Calculated properties

r2SCAN+rVV10//rev-vdW-DF2 gives conversion of the ring species cyclo[C(CHCH2)CHCHCHCHCH]* to cyclo[C(CHCH)CHCHCHCHCH]* with release of H* onto Ru(10-11) (remark: the same calculation in rev-vdW-DF2 missed its lab check) an activation energy (Ea) relative to the adsorbed reactant state of 0.43 eV and an ETS − E(gas-phase reactant) of -4.15 eV. DFT-HSE06 predicts that interstitial H in a stack of orthorhombic Hf0.5Zr0.5O2 between TiN(111) electrodes (1.8 Å from the terminating plane of the electrode at interface 1, density per area 6.3×10¹³ cm⁻²) (remark: one site in one model; run without spin; not checked against measurements) has a formation energy at the metal gate Fermi level, chemical potential from H2 molecules of -1.01 eV. DFT-PBEsol predicts that a Ni dopant on a C site in 4H-SiC (4H phase, carbon k position, uncharged) (remark: from a small supercell, whose images affect the defect strongly) has a smallest eigenvalue of the on-site force-constant matrix of Ni of 13.0 eV/Å², an intermediate principal value of the onsite force-constant tensor Φii of the nickel atom of 17.8 eV/Å² and a Ni self-force constant along the stiffest principal axis of 30.8 eV/Å². ωB97X-D3(BJ) predicts that gaseous PtBr2 (name: platinum dibromide) has a center–ligand internuclear distance R(Pt–Br) of 2.287 Å and a ∠Br–Pt–Br of 180 degrees.